Computed values

We ran MACE-MPA-0 (machine-learned potential) on gallium replacing silicon in SnGe3Si2N8 (No. 166) (1-in-4 replacement) and found that its substitution energy is 0.92 eV.
When Zn substituting for Sn (9-fold site) in Sr3Ga2Sn3 (P21/m) (1 in 12) is calculated with PBEsol, the substitution energy is 0.78 eV.
When a neutral germanium antisite on the palladium site in PdIrGe2 (No. 31) (relative to the pure elements, supercell of 32 atoms) is calculated with r2SCAN, the E_form is 2.67 eV.
We ran PBEsol on a neutral copper monovacancy in CuAgCs2O4 (No. 38) (32-atom simulation cell) (remark: doubtful) and found that its cell spin magnetic moment is 0.066 μ_B and its largest atomic spin magnetic moment is 0.430 μ_B.